| Crystal | Symmetry | Case | Theory | Remark | Result |
|---|---|---|---|---|---|
| gas-phase dissociative attachment (e + TiCl(NH<sub>2</sub>) → NH<sub>2</sub> + TiCl⁻) | - | - | r2SCAN-D4//ωB97X-D3(BJ) | not checked against measurements | thermochemical onset at 0 K 3.05 eV |
| TiNBr2 adsorbed on N/Ti-terminated TiN(100) | - | - | rev-vdW-DF2 | this method missed its lab check | formation energy ΔE<sub>f</sub> with respect to solid titanium and gaseous HBr, NH<sub>3</sub> and H<sub>2</sub> -4.70 eV |
| Cl_O defect in a-In-Ga-Zn-O with a cation ratio of In:Ga:Zn = 2:1:1 | - | at an O site originally bonded to Ga at 1.84 Å, Zn at 1.86 Å, In at 2.14 Å | HSE06 (relaxed in HSE06) | a learned potential made the glass; not checked against measurements; one site in one model; includes a lasting rearrangement of the glass | trap depth E<sub>c</sub> − E<sub>t</sub> (+/-) -0.73 eV |
| amorphous SiO<sub>2</sub> with 4.1 Si-CH<sub>3</sub> groups/nm² | - | aniline adsorbed, 1.45 nm² cell | r2SCAN+rVV10 | one patch of a glass that a learned potential made; the slab may have a lower form | d(H_ads–O_surf), shortest 2.39 Å; net charge of the adsorbed molecule by Bader charge analysis 0.03 e |
| gas-phase reaction between HfCl<sub>4</sub> and CH<sub>3</sub> yielding HfCl<sub>3</sub> and CH<sub>3</sub>Cl by abstraction | - | - | ωB97M-V//ωB97X-D3(BJ) | - | Eckart tunnelling factor κ at 100 °C for the highest TS 1; Eckart tunnelling factor κ at 200 °C for the highest TS 1; Eckart tunnelling factor κ at 300 °C for the highest TS 1; Eckart tunnelling factor κ at 400 °C for the highest TS 1 |
| thermal ALD of Rh on Rh(111) from Rh(C2H4)2(acac), then chd | - | doses: 10 Pa for 2 s then 100 Pa for 10 s, with 5 s purges, acac: acetylacetonate, chd: 1,3-cyclohexadiene | a mean-field microkinetic model on r2SCAN+rVV10//rev-vdW-DF2 (worse than guessing on published processes) | this model missed its lab check; the model has no sink for the precursor's carbon, so any that stays limits growth; the slab's lower magnetic state isn't used | T<sub>low</sub> of the atomic layer deposition window, scanned from 50 to 400 °C 225 °C |
| reaction Co(NO)* → Co* + NO* on Co/Si-terminated CoSi(100) precovered with 15.4 Si per nm² | - | 1.17 nm² cell | harmonic transition-state theory on rev-vdW-DF2 | this method missed its lab check on clean surfaces' barriers; the surface itself rearranges; the layer rearranges into a higher form than its reference, and a lower one may exist; the program warned about an electronic state | log₁₀(k_−1/s⁻¹), reverse step, per site with θ = 1 for each reacting adsorbate, T = 300 °C -1.9 |
| amorphous phase of InGaZnO<sub>4</sub> (3 K/ps quench) | - | O atom (bonded to 1 In and 2 Zn at 1.90 to 2.09 Å), defect-free, quenched sample 7 | HSE06 on r2SCAN geometries | such values missed their lab check; a learned potential made the glass; the sign means little, as η is near 1 | NQCC C_Q for ¹⁷O -4.49 MHz |
| ytterbium-doped HfO<sub>2</sub> in the polar Pca2_1 phase, Yb on 12.5% of cation sites with compensating V_O on 3.12% of O sites | - | stress-free, one quasi-random Hf28Yb4O62 cell, uniform polarization reversal through the tetragonal structure | DFT (r2SCAN) | the same calculation in r2SCAN+rVV10 missed its lab check; real films switch at far lower fields | intrinsic coercive field for forward switching, from the steepest slope of the energy path 10.2 MV/cm; E<sub>c</sub>,int from the path's maximum slope, backward direction 3.7 MV/cm |
| AlN(0001) with θ(NH<sub>2</sub>) = 0.75 and θ(NH<sub>3</sub>) = 0.25 per top-layer Al atom | - | reaction N-H* + Mo(C6H6)2 → N-Mo(C6H6)(C6H6·H)*, 1.00 nm² cell, gas at 10 Pa | transition-state theory on rev-vdW-DF2//r2SCAN+rVV10 | this method missed its lab check on sticking probabilities; a lower path may exist; a structure isn't fully relaxed; an upper limit; other bonds change too; the polar slab has an unscreened field; the product can fall back, so it assumes a further step that takes 1 s; with estimated vibrations | log10 of net reaction events per site per second at 150 °C, disregarding competing reactions -35.6; log10 of net reaction events per site per second at 250 °C, disregarding competing reactions -29.8; log10 of net reaction events per site per second at 350 °C, disregarding competing reactions -27.1; log10 of net reaction events per site per second at 450 °C, disregarding competing reactions -25.1 |
| gas-phase dissociative ionization e⁻ + Mo(NMe2)4 → Mo(NMe2)3⁺ + NMe2 + 2 e⁻ | - | - | r2SCAN-D4//ωB97X-D3(BJ) | not checked against measurements; a ground state's spin is unsure | thermochemical onset at 0 K 8.20 eV |
| surface-bound Nb(CH<sub>2</sub>)(CH<sub>3</sub>)<sub>2</sub>Cl<sub>2</sub> on silicon-terminated NbSi<sub>2</sub>(10-12) | - | - | rev-vdW-DF2 | a bond is so stretched that an adsorbate may be little more than its pieces; some starts fell apart, so it may be short-lived | nearest surface Si distance from adsorbate Cl 2.26 Å; length of the longest Nb-C bond within the adsorbed species 2.27 Å; d(C–H) in the adsorbate 1.17 Å; length of the longest Nb-Cl bond within the adsorbed species 2.66 Å |
| the aqueous equilibrium [MoO3(C2H4NO2)(H2O)]⁻ + C2H5NO2 ⇌ [MoO3(C2H4NO2)(C2H5NO2)]⁻ + H2O | - | ligand, in any protonation state: glycinate | ωB97M-V/SMD//B3LYP-D4 with 12 explicit outer waters | not checked against measurements, and ωB97M-V/SMD's mean absolute error on binding constants is 1.8 log units | log K at 25 °C 0.4; ΔG° of reaction at 25 °C -2.3 kJ mol⁻¹ |
| silicon | Fd-3m | Ti on Si's site at the Lomer edge dislocation, Burgers vector 1/2⟨110⟩, line along ⟨110⟩, glide plane (001), core structure: 5/7 ring, one defect per 15.4 Å of line | HSE06 on r2SCAN geometries | the same calculation in r2SCAN missed its lab check; the crystal between the cell's cores is strongly sheared | dislocation binding energy of the defect with charge 0, positive if attractive 1.29 eV |
| SnF<sub>2</sub>Br<sub>2</sub>⁺ → SnF<sub>2</sub>Br⁺ + Br (gas phase) | - | - | ωB97M-V//ωB97X-D3(BJ) | not checked against measurements | D(0 K) 1.11 eV |
| Ga-P cleavage by aqueous acetic acid in a Ga(OH)<sub>2</sub>(H<sub>2</sub>O)-PH<sub>2</sub> cluster representing GaP | - | 3 further explicit waters, etchant at 1 mol/L, a path on which the metal first binds the new group | ωB97M-V/SMD//B3LYP-D4 | this method missed its lab check; includes the metal's uptake of water; the metal may hold too few waters | E<sub>el</sub>(reactant complex) − E<sub>el</sub>(separated reactants) -69.8 kJ mol⁻¹; electronic energy of TS1 (Ga–O bond formation) relative to the isolated reactants -43.6 kJ mol⁻¹; electronic energy of the 1st intermediate (target bond intact, non-water ligand added to the metal) minus the sum of the electronic energies of the isolated reactants -85.8 kJ mol⁻¹; ΔE<sub>elec</sub> of the H-transfer transition state TS2 vs. separated reactants -4.0 kJ mol⁻¹; electronic energy, with respect to the isolated reactants, of the second intermediate with the bond unbroken and a new group other than H2O bound to the metal centre -57.8 kJ mol⁻¹; ΔE(TS3, Ga–P cleavage) relative to isolated reactants -59.2 kJ mol⁻¹ |
| bixbyite indium oxide | - | Va<sub>In</sub>–Mg<sub>In</sub> pair, charge 0, spin 1, on the In site with 6 O at a mean 2.18 Å and the In site with 6 O at a mean 2.19 Å, about C1 symmetry, nucleus: O with 1 O at 1.21 Å, 1.21 Å from the atom with the most spin | hybrid DFT (HSE06) | - | ¹⁷O isotropic hyperfine coupling constant -41.2 MHz; ¹⁷O anisotropic hfi parameter (A∥ − a)/2 44.6 MHz; ¹⁷O quadrupole coupling constant -9.06 MHz; asymmetry parameter η 0.13; Voronoi spin population of the atom 0.948 electrons; atomic s spin population ρ<sub>s</sub> (PAW sphere) 0.015 electrons |
| surface reaction CH<sub>3</sub>CH<sub>2</sub>OH(ads) + Br(ads) → CH<sub>3</sub>CH<sub>2</sub>O(ads) + HBr(ads) on W(110) | - | - | harmonic transition-state theory on optB88-vdW//rev-vdW-DF2 | the same calculation in rev-vdW-DF2 missed its lab check on barriers | log10 of the forward rate constant in s⁻¹ at 200 °C, per site at unit coverages 1.3; log10 of the forward rate constant in s⁻¹ at 300 °C, per site at unit coverages 3.4; log10 of the forward rate constant in s⁻¹ at 400 °C, per site at unit coverages 4.9; log₁₀(k_−1/s⁻¹), reverse step, per site with θ = 1 for each reacting adsorbate, T = 300 °C 10.3 |
| dissociation of adsorbed CH<sub>3</sub>C(CH<sub>3</sub>)NH into adsorbed CH<sub>3</sub>C(CH<sub>3</sub>)N and H on Mo(111) | - | - | harmonic transition-state theory on r2SCAN+rVV10//rev-vdW-DF2 | the same calculation in rev-vdW-DF2 missed its lab check on barriers | 200 °C forward rate constant, log10(k/s⁻¹) 3.6; 300 °C forward rate constant, log10(k/s⁻¹) 5.4; 400 °C forward rate constant, log10(k/s⁻¹) 6.6; log₁₀(k_−1/s⁻¹), reverse step, per site with θ = 1 for each reacting adsorbate, T = 300 °C 0.2; base-10 logarithm of the reactive sticking coefficient at 300 °C 0.0 |
| the gas-phase dissociation Ge(OMe)4⁺ → Ge(OMe)3⁺ + OCH3 | - | - | ωB97M-V//ωB97X-D3(BJ) | not checked against measurements | D(0 K) 1.39 eV |
| amorphous Al<sub>2</sub>O<sub>3</sub> with 7.2 OH/nm² | - | reaction [C2H5O]* + MoO2Cl2 → Cl* + [C2H5O]MoO2Cl at a full inhibitor layer of ethanol (bound by EtOH + OH* → C2H5O* + H2O; 5.4 per nm²), 1.11 nm² cell | optB88-vdW//r2SCAN+rVV10 | not checked against measurements; one patch of a glass that a learned potential made; the slab has a lower form | reaction energy from the separated reactants to the adsorbed products -0.85 eV |
| monoclinic hafnium oxide | P2<sub>1</sub>/c | point defect Co<sub>i</sub>, net spin 2 μB at charge +1 and 1 μB at charge 0, in a metastable form at charge 0 | HISS | this method missed its lab check | trap level E<sub>t</sub> − E<sub>v</sub> (+/0) 5.61 eV; trap depth E<sub>c</sub> − E<sub>t</sub> (+/0) 0.96 eV |
| bare anatase TiO<sub>2</sub> (001) slab | - | etch step HBr(g) → Br (on 1 Ti) + H (on 1 O) (HBr splitting its H-Br bond, starting over Ti and O), 1.28 nm² cell | ωB97M-V//r2SCAN+rVV10 | not checked against measurements | energy of reaction, separated reactants to product -2.20 eV |
| gaseous SeBr4 | - | name: selenium tetrabromide | B2GP-PLYP-D3(BJ)//ωB97X-D3(BJ) | not checked against measurements | IE_v 9.46 eV; adiabatic ionization energy (rearranged cation) 8.60 eV; vertical first electron affinity 2.47 eV; electron affinity E(optimized neutral) − E(optimized anion) 3.76 eV; vertical detachment energy of the anion 4.53 eV |
| N vacancy in an O-enriched stack of amorphous ZrO<sub>2</sub> between TiN(001) electrodes, 5.2 extra O per nm² | - | 4.3 Å inside the electrode from interface 1, at a site bonded to 6 Ti, 8.6×10¹³ per cm² | DFT (r2SCAN) | one site in one model; only its sign was checked against measurements | Δφ<sub>bn</sub> (positive if EWF rises) 0.02 eV |
| Si<sub>2</sub>N<sub>2</sub>O (amorphous) | - | reaction Si-N + HBr → Si-Br + H-N of one molecule with one Si-N bond, at one 1.73 Å bond picked for a low transition state, with the attacked Si bonded to 1 O and 3 N, and the leaving N to 3 Si at angles of 93° and 156° to the bond | rev-vdW-DF2 on r2SCAN+rVV10 geometries | the same calculation in r2SCAN+rVV10 missed its lab check on reaction energies; a learned potential made the glass; the attacked bond doesn't fully break | overall reaction energy from the free gas molecule and guest-free glass to the product (negative if downhill) 0.35 eV |
| reaction Ni(CH2CHCH2)(Cp)* + H* → Ni(CH2CHCH2)* + CpH* on Ni/Si-terminated NiSi(010) (axes b < a < c) | - | - | r2SCAN+rVV10//rev-vdW-DF2 | this method puts whole depositions too far uphill | energy of reaction with all species adsorbed separately -2.50 eV |
| gaseous MoO(C2H5)Cl3 | - | - | ωB97X-D3(BJ) | - | dipole moment 2.00 D |
| Si-site-doped SiGe (F-43m) with 2.2×10²⁰ In atoms per cm³ (0.926% of that sublattice) | - | ordered alloy, periodic array of neutral dopants, at the undoped r2SCAN lattice, no spin-orbit coupling | TASK on r2SCAN geometries | not checked against measurements | Fermi level position below the valence band maximum of the undoped host at the same hole concentration with a jellium background 0.153 eV |
| Cl_O in a-Ga<sub>2</sub>O<sub>3</sub> | - | - | hybrid DFT (HSE06) | a learned potential made the glass; not checked against measurements | site-to-site variation (standard deviation) of the +1/-1 defect level 0.19 eV |
| 1H-MoTe<sub>2</sub> monolayer, free-standing, with one top-side Te point vacancy and one Pt atom | - | - | rev-vdW-DF2 on r2SCAN+rVV10 geometries | not checked against measurements; from below, a trap on the path costs more to leave | ΔE‡ for downward passage through the sheet, relative to the landing site on the upper face 3.30 eV; crossing barrier from the lower face to the upper face, with the landed adatom as initial state 0.52 eV |
| wurtzite GaN | P63mc | Ge on Ga's site next to O on N's site, charge 0, Cs symmetry | HSE06 at r2SCAN's lattice | - | mean separation of the defect's oxygen atom from 3 neighbouring gallium atoms 1.886 Å |